First-principles data

Formula & Space group & Functional & Result \\
\hline
MgHgO2 & C2/c & GW (G₀W₀@r2SCAN) & theoretical least direct gap 4.01 eV; quasiparticle weight at valence top 0.77; quasiparticle weight at conduction bottom 0.80; theoretical band gap with spin-orbit coupling 3.68 eV; theoretical least direct gap with spin-orbit coupling 3.94 eV \\
C$_{14}$H$_{13}$NO$_4$S & #4 & HSE06 & theoretical least direct gap 4.37 eV; theoretical band gap with spin-orbit coupling 4.34 eV \\